PBEsol predicts that NaAlSe2O8 in C2/m has a Debye temperature (elastic) of 403.5 K. PBEsol predicts that ZrTiWSi6 in P2 has a Debye temperature (elastic) of 621.7 K. PBEsol predicts that Ag3ZrF7 in Cm has a Debye temperature (elastic) of 184.0 K. PBEsol predicts that Cd3Mg5S6Se2 in P3m1 has a Debye temperature (elastic) of 257.1 K. PBEsol gives Ca2PdH4 in I4/mmm a Debye temperature (elastic) of 420.5 K. PBEsol predicts that Sr2PdH4 in I4/mmm has a Debye temperature (elastic) of 300.2 K. PBEsol gives TlHSiF6 in P1 a Debye temperature (elastic) of 129.9 K. PBEsol predicts that Ta5Ru in C2/m has a Debye temperature (elastic) of 307.5 K. PBEsol gives TaV2Si6 in C222 a Debye temperature (elastic) of 680.3 K. PBEsol gives HfSiO4 in P21/m a Debye temperature (elastic) of 483.2 K. PBEsol gives NaLi2AcP2 in P-3m1 a Debye temperature (elastic) of 369.2 K. PBEsol predicts that In5GaP5Sb in Pmm2 has a Debye temperature (elastic) of 277.3 K. PBEsol gives CsLiCdSe2 in I-4m2 a Debye temperature (elastic) of 191.1 K. GAM predicts that Cs4RbAgO2Te in P4/mmm has a Debye temperature (elastic) of 123.3 K. r²SCAN gives Ca2AuPd in P4/mmm a Debye temperature (elastic) of 225.4 K. PBEsol gives Ba2SrZn in P4mm a Debye temperature (elastic) of 147.2 K. PBEsol predicts that CaY2P in R-3m has a Debye temperature (elastic) of 246.0 K. PBEsol gives Sc2Ti2O7 in C2/m a Debye temperature (elastic) of 534.8 K. Stillinger-Weber (force field) predicts that Cd4STe3 in Pmn21 has a Debye temperature (elastic) of 213.2 K. PBEsol predicts that GaSbO4 in P2/c has a Debye temperature (elastic) of 570.0 K. optPBE-vdW gives MgLaGe2 in P4/mmm a Debye temperature (elastic) of 282.8 K. PBEsol gives Rb2PdCl2FBr in Amm2 a Debye temperature (elastic) of 158.9 K. r²SCAN gives Mg2SrS3 in P-3m1 a Debye temperature (elastic) of 443.2 K. PBEsol predicts that KYIn2Br6 in R3 has a Debye temperature (elastic) of 90.79 K.